Computed values

compound & symmetry & method & remark & formation energy per atom [eV/atom] \\
\hline
InB3Sb4 & Pm & PET-MAD-S 1.6 (machine-learned potential) & - & 0.41 \\
ZrHfPb$_2$O$_6$ & Fm$\bar{3}$m, no. 225 & SCAN & doubtful: it includes the strain energy of another functional's geometry & -2.77 \\
GaSc$_4$N$_5$ & C2/m, no. 12 & PET-MAD-S 1.6+D3(BJ) (machine-learned potential) & - & -1.88 \\
MoZrHfN$_3$ & P3m1, no. 156 & PBEsol & - & -1.41 \\
Al$_4$RhNi$_2$Co & Imma, no. 74 & LDA & doubtful: it includes the strain energy of another functional's geometry & -0.77 \\
TaReS4 & P-6m2 & LDA & doubtful: it includes the strain energy of another functional's geometry & -0.86 \\
InGa2AlSe6 & Cm & MACE-MPA-0+D3(BJ) (machine-learned potential) & doubtful: it relaxed to a cell whose proportions differ from the given one's by over 8% & -0.60 \\
AsGa$_3$N$_2$Sb$_2$ & Cm, no. 8 & PBEsol & - & -0.05 \\
Al$_3$B$_2$As$_5$ & R3m, no. 160 & PET-OMat-S (machine-learned potential) & - & -0.10 \\
NbLi$_2$SbO$_6$ & R3, no. 146 & PBE & - & -2.10 \\
BaCaTi2O6 & P4mm & PW91 & - & -3.36 \\
AuNi$_7$ & Fm$\bar{3}$m, no. 225 & AM05 & doubtful: it includes the strain energy of another functional's geometry & 0.08 \\